Simulation summary

reactant-side complex (gas-phase protolysis, Zr(OH)₂F₂ + H₂O → Zr(OH)₃F + HF), singlet state
functional: ωB97X-D3(BJ)
scissile Zr–F bond distance: 1.94 Å
Mayer bond order of the Zr–F bond broken in the reaction: 0.82
scissile H–O bond distance: 0.97 Å
Mayer bond order of the H–O bond broken in the reaction: 0.96
Zr-O bond distance (bond that forms during the reaction): 2.40 Å
Mayer bond order of the new Zr–O bond made by the reaction: 0.28